DFT results

At the WC level, Ga2Al2N3As (P3m1) (at 5 GPa) shows a density of electronic states g(E) within roughly 0.2 eV on either side of the Fermi level of 0.132 states/eV per atom.

According to DFT (PBEsol), cubic intermetallic ZrCuZn2 (F-43m) (at the lattice parameters of ZrAuZn2) has a density of electronic states g(E) within roughly 0.2 eV on either side of the Fermi level of 0.386 states/eV per atom, an average electron speed at the Fermi level of 6.123 10⁵ m/s, an orientationally averaged unscreened plasma frequency of 4.957 eV and a direction-averaged ρλ of 12.81 10⁻¹⁶ Ω m².

At the v2-sregTM level, tetragonal intermetallic Ru2Al3 (I4/mmm) (+3.38% [100]/[001] shear strain) shows a density of electronic states g(E) within roughly 0.2 eV on either side of the Fermi level of 0.264 states/eV per atom.

According to DFT-LDA, hexagonal intermetallic CrNi2 (P63/mmc) has a density of electronic states g(E) within roughly 0.2 eV on either side of the Fermi level of 1.588 states/eV per atom.

According to DFT (PBEsol), tetragonal platinum aluminum silicide PtAl4Si (P4/mmm) has a density of electronic states g(E) within roughly 0.2 eV on either side of the Fermi level of 0.278 states/eV per atom, a G_VRH of 49.79 GPa, an isotropic Young's modulus in the Voigt–Reuss–Hill (VRH) scheme of 129.7 GPa, an elastic modulus C11 of 166.2 GPa, an elastic modulus C12 of 88.16 GPa and an elastic modulus C13 of 83.62 GPa.

At the WC level, tetragonal titanium nickel silicide TiNiSi4 (P4/mmm) ((100) biaxial strain, ε = +1.6%) shows a density of electronic states g(E) within roughly 0.2 eV on either side of the Fermi level of 0.363 states/eV per atom.

At the WC level, orthorhombic intermetallic SrAgZnAl2 (Imm2) shows a density of electronic states g(E) within roughly 0.2 eV on either side of the Fermi level of 0.494 states/eV per atom.

According to LAK, HfTaCd (P4/nmm) (on the lattice of HfTaAg) has a density of electronic states g(E) within roughly 0.2 eV on either side of the Fermi level of 0.587 states/eV per atom.

According to DFT-LDA, tetragonal tantalum germanide Ta2Ge (I4/mcm) has a density of electronic states g(E) within roughly 0.2 eV on either side of the Fermi level of 0.584 states/eV per atom.

At the WC level, tetragonal Si7C (P-4m2) ((001) biaxial strain, ε = +1%) shows a density of electronic states g(E) within roughly 0.2 eV on either side of the Fermi level of 0.045 states/eV per atom.

According to OFR2, Pt3Rh (P63/mmc) has a density of electronic states g(E) within roughly 0.2 eV on either side of the Fermi level of 1.938 states/eV per atom.

At the rev-vdW-DF2 level, orthorhombic Mg2Ni4AsP3 (Amm2) (+1.8% [100]/[001] shear strain) shows a density of electronic states g(E) within roughly 0.2 eV on either side of the Fermi level of 0.438 states/eV per atom.